Calculated properties

formula & space group & system & functional & remark & result & expt. \\
\hline
LaPt2Si2 & P4/nmm, tetragonal & - & r²SCAN & - & bulk modulus 152 GPa & - \\
KTeF5 & Pbcm & - & r²SCAN+rVV10 & - & shear modulus 11 GPa; elastic modulus (E) 28 GPa & - \\
Na5InO4 & Pmmn, orthorhombic & - & HSE06 & without LO-TO splitting & maximum zone-center phonon frequency (no LO-TO splitting) 579 cm-1 & - \\
KCu2NbSe4 & Ama2, orthorhombic & - & r²SCAN+rVV10 & - & shear modulus 12 GPa; elastic modulus (E) 32 GPa & - \\
BaHfN2 & P4/nmm, tetragonal & - & a thermal average over PBEsol's bands (fitted to HSE06's) & - & HSE06 conductivity effective mass of electrons 0.302 mₑ & - \\
ScAsS & Pnma, orthorhombic & temperature: 300 & Boltzmann equation in r²SCAN & without scattering by electrons & directionally averaged lattice thermal conductivity κ_L at 300 K from the r2SCAN phonon BTE 8.60 W/(m·K); smallest principal value of the lattice thermal conductivity tensor at 300 K calculated with the r²SCAN functional 3.14 W/(m·K); anisotropy factor κ_lat(max)/κ_lat(min) at T = 300 K from the BTE with the r2SCAN meta-GGA 3.71 & - \\
stannite CuZn2GaSe4 & I-42m, tetragonal & - & a model fitted to full electron-phonon transport (PBEsol, on bands fitted to HSE06's, with spin-orbit coupling) & - & maximum p-type power factor (direction-averaged, from a model fitted to full matrix elements) 12 μW/(cm K²) & - \\
Sc6Ni2Sn & Immm, orthorhombic & - & r²SCAN & - & bulk modulus 79 GPa & - \\
Sr3AgZn & P21/m, monoclinic & - & r²SCAN & - & magnetic moment per atom 0.00 μB per atom & - \\
defect chalcopyrite cadmium selenogallate & - & - & r²SCAN & - & calculated minimum vertical gap between the valence and conduction bands 1.93 eV & smallest direct gap = 2.32 eV (thiogallate, 300 K, allowed transition, optical) \\
Cd2BeO3 & Cmc21, orthorhombic & - & HSE06 & - & calculated electronic band gap 2.20 eV & - \\
Ag2BeGeO4 & Pc, monoclinic & - & HSE06 & - & magnetic moment per atom 0.00 μB per atom & - \\
Pd5Ge & C2/m & (023) surface & r²SCAN+rVV10 & - & electron work function 5.07 eV & - \\
HgZnTeS & R3m, rhombohedral & - & r²SCAN+rVV10 & - & shear modulus 19 GPa; elastic modulus (E) 51 GPa & - \\
Mn5Co6Ga & Cmmm, orthorhombic & j: 1.3, double counting: fixed, bands: r2scan, kelvin: 600, wavelength: 5000 & r²SCAN+DMFT at 600 K with J = 1.3 eV and a fixed double counting & - & calculated paramagnetic-state gap in the dynamical mean-field theory calculation of optical properties 0.0 eV; DMFT-calculated reflectivity R at λ = 5000 nm 82 %; α_DMFT(λ = 5000 nm) 25.3 per μm; DMFT optical conductivity integrated up to 0.5 eV, normalized to the band-structure value 37 %; fraction of incident solar energy absorbed by the flat metal surface in DMFT 37.7 %; visible light transmittance of a 10 nm metal film (DMFT) 16 % & - \\
Na3Mg2SbO6 & C2/m, monoclinic & - & r²SCAN+rVV10, averaged at 300 K & - & avg. m_h* 5.71 mₑ & - \\